Simulation summary

compound; symmetry; system; theory; remark; result
NaSO2Br; P2_1/m; -; r²SCAN; doubtful: it relaxed to a cell whose proportions differ from the given one's by over 8%; volume 21.2 Å³/atom
SrPd2GaSn; P4/nmm; neutral Va_Pd defect (4-fold site), 30-atom simulation cell, with respect to the elemental phases; r²SCAN; -; formation energy 1.18 eV
Hf2TiTaN; P4/mmm; Nb substituting for Hf, 1 in 12; HSE06; -; density of states within about 0.4 eV of the Fermi level 0.470 states/eV per atom
Th2Pd2In; P4/mbm; (100) surface, 11.7 Å film; HSE03; -; density of states within about 0.2 eV of the Fermi level 0.740 states/eV per atom